Pr2NI (P63/mmc)
functional: r2SCAN with the coupling to phonons
electronic heat capacity coefficient γ_el (r2SCAN functional): 3.12 mJ/(mol K²)

HfHoB4 (P6/mmm)
functional: r2SCAN with the coupling to phonons
electronic heat capacity coefficient γ_el (r2SCAN functional): 3.69 mJ/(mol K²)